| Crystal | Symmetry | System | Theory | Remark | Result |
|---|---|---|---|---|---|
| ordered In0.5Ga0.5P | R3m | - | PBEsol | - | lattice constant a 3.999 Å; lattice constant c 39.34 Å |
| (100) MgAlB4 surface | Immm | slab thickness = 9.1 Å | r²SCAN | - | work function 4.68 eV |
| CdSiAs2 (cadmium silicon arsenide) | - | (11-20)-oriented slab, ca. 8 Å thick, in the ordered crystal's own setting | PBE+D3(BJ) | - | electron affinity 4.52 eV |
| Ba2Ge | Pnma | - | HSE06 | - | computed widest gap near the Fermi level 0.343 eV; computed gap between filled and empty levels 0.343 eV |
| InGa5N6 | P1 | neutral vacant gallium site (site 4 of 5), vs. pure elements, 24 atoms/cell | LDA | doubtful: it includes the strain energy of another functional's geometry | defect formation energy 7.64 eV |
| (100) Ir3Ni2 surface | C2/m | slab thickness = 11.3 Å | PBEsol | - | mean distance to the nearest neighbour 2.535 Å; distance between the film's outermost nuclei 10.19 Å; shortest distance between two atoms 2.520 Å |
| BiSbSe3 | R3m | - | PET-MAD-S 1.6+D3(BJ) (machine-learned potential) | - | volume 27.9 Å³/atom |
| tau-Ni23B6 | - | neutral vacant nickel site (next to 4 Ni), 29-atom supercell | PBE | doubtful | density of states within about 0.4 eV of the Fermi level 1.041 states/eV per atom; spin polarisation near the Fermi level -9.86 %; net spin moment of the cell 1.258 μB |
| ordered WSe1.5S0.5 | Cm | - | LDA | doubtful: it includes the strain energy of another functional's geometry | energy of formation -0.71 eV/atom |
| CoFe2 | Cmmm | (010) surface, 17.6 Å film | MEAM (force field) | - | surface energy 2.39 J/m2 |
| (0001) alpha-quartz germanium dioxide surface | - | slab thickness = 7.6 Å | PBE+D3 | doubtful: it includes the strain energy of another functional's geometry | surface energy 1.08 J/m2 |
| rock-salt GaN | Fm-3m | - | LDA | - | birefringence (extraordinary less ordinary index) 0.000 |
| ordered Sc0.5Ga0.5N | R-3m | aluminum-on-gallium substitution, +1% (0001) biaxial strain ({111} of the parent cubic lattice), 1 out of 7 replaced | MACE-MPA-0 (machine-learned potential) | - | substitution energy -2.15 eV |
| (11-20) NaNbSe2 surface | P63/mmc | slab thickness = 5.3 Å | PET-OMAD-S+D3(BJ) (machine-learned potential) | - | surface energy 1.39 J/m2 |
| TaWSSe3 | P3m1 | neutral S-on-W antisite, 24-atom cell, from the pure elements | PET-OMat-S (machine-learned potential) | doubtful: it includes the strain energy of another functional's geometry | defect formation energy 5.34 eV |
| YScAlN3 | C2/c | - | PBE | doubtful: the cell and its end members may not have kept one structure | energy of mixing from Sc2AlN3 and Y2AlN3 in the Immm structure 33.13 meV/atom |
| RbZrFeAs2 | I-4m2 | - | PBEsol | - | density of states within about 0.2 eV of the Fermi level 0.524 states/eV per atom; spin polarisation near the Fermi level -94.27 %; shear modulus (Hill average) 19.31 GPa; Young's modulus (Hill average) 48.53 GPa; elastic constant C11 72.20 GPa; elastic constant C12 37.32 GPa |
| (11-20) ordered Ga0.2Al0.8P surface | R3m | slab thickness = 5.8 Å | PBEsol | - | ionization energy 5.59 eV |
| NbReS4 | - | free-standing 2D crystal | SCAN | - | electron affinity 4.51 eV |
| (010) InGaAlN3 surface | Cm | slab thickness = 6.5 Å | PBE | - | electron affinity 4.21 eV |
| (11-20) AuCuSn2 surface | P-6m2 | slab thickness = 6.5 Å | PBE | - | work function 4.21 eV |
| Fe2Co3Ni3 | P-4m2 | - | PBE | - | lattice constant a 3.559 Å; lattice constant c 6.990 Å |
| Na2Li2Ba3SrH12 | P-4m2 | Pb substituting for Li, 1 in 4 | MACE-MPA-0 (machine-learned potential) | - | substitution energy 4.07 eV |
| CsKS | F-43m | - | PBE+D3(BJ) | - | computed band gap 2.14 eV |